{"compound": "Ga4AlAs5", "space_group": "Imm2", "method": "GGA-PBEsol", "lowest zone-center optical phonon frequency (negative if imaginary) [1/cm]": 61.54}
{"compound": "Cs2SrI3Cl", "space_group": "Immm", "system": "fixed Cs2CaI3Cl cell", "method": "GGA-PBEsol", "lowest zone-center optical phonon frequency (negative if imaginary) [1/cm]": -48.04, "average high-frequency dielectric constant": 3.186, "long-wavelength refractive index n_∞ averaged over polarisation directions": 1.785}
{"compound": "BaMg2Cu2", "space_group": "I4/mmm", "system": "uniaxial [001] strain of -0.75%", "method": "r²SCAN", "lowest zone-center optical phonon frequency (negative if imaginary) [1/cm]": 93.90}
{"compound": "CuAsS", "space_group": "Pmn21", "method": "GGA-PBEsol", "lowest zone-center optical phonon frequency (negative if imaginary) [1/cm]": 77.64, "dimensionless electron–phonon coupling λ_el-ph": 0.558, "electronic mean free path at T = 300 K [nm]": 5.154}
{"compound": "TaNiSi", "space_group": "F-43m", "method": "HSE", "lowest zone-center optical phonon frequency (negative if imaginary) [1/cm]": 238.4}
{"compound": "PdAuIn2", "space_group": "P-3m1", "method": "HSE12", "lowest zone-center optical phonon frequency (negative if imaginary) [1/cm]": 89.11}
{"compound": "LaRh2B2O", "space_group": "I4/mmm", "system": "+4.5% shear strain between [110] and [001]", "method": "GGA-PBEsol", "lowest zone-center optical phonon frequency (negative if imaginary) [1/cm]": 114.0}
{"compound": "D022 NbPd3", "space_group": "I4/mmm", "system": "+1.8% shear strain between [110] and [001]", "method": "PET-MAD-S 1.6 (machine-learned potential)", "lowest zone-center optical phonon frequency (negative if imaginary) [1/cm]": 144.5}
{"compound": "Y3ScAu4", "space_group": "P4/mmm", "method": "GGA-PBEsol", "lowest zone-center optical phonon frequency (negative if imaginary) [1/cm]": 39.33}
{"compound": "NiAs-type SnCu", "space_group": "P63/mmc", "system": "+4.5% shear strain between [0001] and [11-20]", "method": "r²SCAN", "lowest zone-center optical phonon frequency (negative if imaginary) [1/cm]": 95.59}
{"compound": "LiSr2AuO4", "space_group": "P4/mmm", "method": "optB86b-vdW", "lowest zone-center optical phonon frequency (negative if imaginary) [1/cm]": 104.3}
{"compound": "Ru5Cu3", "space_group": "Amm2", "method": "GGA-PBEsol", "lowest zone-center optical phonon frequency (negative if imaginary) [1/cm]": 96.93, "dimensionless electron–phonon coupling λ_el-ph": 0.634, "electronic mean free path at T = 300 K [nm]": 2.113}
{"compound": "CaGa2Sb2O7", "space_group": "R32", "method": "r²SCAN", "lowest zone-center optical phonon frequency (negative if imaginary) [1/cm]": 39.72}
{"compound": "HfPtSi", "space_group": "F-43m", "system": "2.5 GPa", "method": "r²SCAN", "lowest zone-center optical phonon frequency (negative if imaginary) [1/cm]": 188.3, "Tr(κ_L)/3 at 300 K [W/(m K)]": 25.43, "Tr(κ_L)/3 at 300 K with zero isotopic mass variance [W/(m K)]": 26.44}
{"compound": "Ga2Se2Te", "space_group": "I41md", "method": "GGA-PBEsol", "lowest zone-center optical phonon frequency (negative if imaginary) [1/cm]": 38.77, "Tr(κ_L)/3 at 300 K [W/(m K)]": 1.588, "phonon thermal conductivity κ_ph in the plane normal to c at 300 K [W/(m K)]": 1.629, "phonon thermal conductivity along the c-axis at 300 K [W/(m K)]": 1.506, "Tr(κ_L)/3 at 300 K with zero isotopic mass variance [W/(m K)]": 1.604}
{"compound": "Cd4ZnSeTe4", "space_group": "I-4m2", "method": "HISS", "lowest zone-center optical phonon frequency (negative if imaginary) [1/cm]": 33.14}
{"compound": "ZnSc2SnN4", "space_group": "I-4", "method": "r2SCAN+D3(BJ)", "lowest zone-center optical phonon frequency (negative if imaginary) [1/cm]": 156.9, "average high-frequency dielectric constant": 6.177, "long-wavelength refractive index n_∞ averaged over polarisation directions": 2.485, "linear birefringence (e-ray index minus o-ray index)": 0.003}
{"compound": "Rb2CaZnF6", "space_group": "Fm-3m", "system": "fixed Rb2CaCdF6 cell", "method": "r2SCAN+D3(BJ)", "lowest zone-center optical phonon frequency (negative if imaginary) [1/cm]": 67.13, "average high-frequency dielectric constant": 2.147, "long-wavelength refractive index n_∞ averaged over polarisation directions": 1.465, "linear birefringence (e-ray index minus o-ray index)": 0.000}
{"compound": "FeIn3", "space_group": "P42/mnm", "method": "r²SCAN", "lowest zone-center optical phonon frequency (negative if imaginary) [1/cm]": 45.05}
{"compound": "ZrMo3C2N2", "space_group": "Pmmm", "method": "GGA-PBEsol", "lowest zone-center optical phonon frequency (negative if imaginary) [1/cm]": -237.0}
{"compound": "ScSBr", "space_group": "C2/m", "method": "rVV10", "lowest zone-center optical phonon frequency (negative if imaginary) [1/cm]": 38.39}
{"compound": "TiAlH6", "space_group": "R-3", "method": "r²SCAN", "remark": "doubtful: it relaxed to a cell whose proportions differ from the given one's by over 8%", "lowest zone-center optical phonon frequency (negative if imaginary) [1/cm]": -263.0}
{"compound": "Ca2SF2", "space_group": "P-3m1", "method": "r²SCAN", "lowest zone-center optical phonon frequency (negative if imaginary) [1/cm]": 158.1, "average high-frequency dielectric constant": 3.174, "long-wavelength refractive index n_∞ averaged over polarisation directions": 1.781, "linear birefringence (e-ray index minus o-ray index)": -0.081}
{"compound": "NbRuZn2", "space_group": "P4/mmm", "method": "HSE", "lowest zone-center optical phonon frequency (negative if imaginary) [1/cm]": 104.7}
{"compound": "LiInGeF6", "space_group": "P312", "method": "PET-MAD-S 1.6 (machine-learned potential)", "lowest zone-center optical phonon frequency (negative if imaginary) [1/cm]": 46.46}
{"compound": "Mg3Hg2Se5", "space_group": "I-4m2", "method": "GGA-PBEsol", "lowest zone-center optical phonon frequency (negative if imaginary) [1/cm]": 19.84}
{"compound": "SiS2", "space_group": "P3221", "method": "LDA", "lowest zone-center optical phonon frequency (negative if imaginary) [1/cm]": 60.87, "average high-frequency dielectric constant": 6.586, "long-wavelength refractive index n_∞ averaged over polarisation directions": 2.566, "linear birefringence (e-ray index minus o-ray index)": 0.181}
{"compound": "HfTa3P2", "space_group": "I4mm", "method": "GGA-PBEsol", "lowest zone-center optical phonon frequency (negative if imaginary) [1/cm]": 85.77}
{"compound": "Ga2SeTe2", "space_group": "Imm2", "method": "r²SCAN", "lowest zone-center optical phonon frequency (negative if imaginary) [1/cm]": 50.70, "Tr(κ_L)/3 at 300 K [W/(m K)]": 5.251, "Tr(κ_L)/3 at 300 K with zero isotopic mass variance [W/(m K)]": 5.368}
{"compound": "YScCuAg", "space_group": "F-43m", "method": "vdW-DF3-opt1", "lowest zone-center optical phonon frequency (negative if imaginary) [1/cm]": 72.57}
{"compound": "L12 Pt3Al", "system": "ε_biax = -1.2% in the (001) plane", "method": "HSE", "lowest zone-center optical phonon frequency (negative if imaginary) [1/cm]": 107.8}
{"compound": "In4GaAs4Sb", "space_group": "I-4m2", "system": "ε_biax = -0.75% in the (001) plane", "method": "GGA-PBEsol", "lowest zone-center optical phonon frequency (negative if imaginary) [1/cm]": 32.64}